First-principles data

formula; space group; case; functional; solution energy of Pt on the Mo site [eV]; heat of solution of platinum on the molybdenum sublattice at the solubility limit [eV]; Pt_Mo defect relaxation volume ΔV_rel [Å3]; binding energy between a vacancy and substitutional platinum on the molybdenum site [eV]
Mo; Im-3m; dilute Pt solute; r2SCAN meta-GGA; 0.35; 1.05; -0.3; 0.60